| Crystal | System | Functional | Remark | Energy of the transition state less that on the clean surface, both relative to the gas [eV] |
|---|---|---|---|---|
| the reaction SiCl4* → SiCl3* + Cl* on Ni/Si-terminated NiSi(111) precovered with 2.6 Si per nm² | 1.16 nm² cell | rev-vdW-DF2 | this method missed its lab check on clean surfaces' barriers; it binds differently on the clean surface | 0.10 |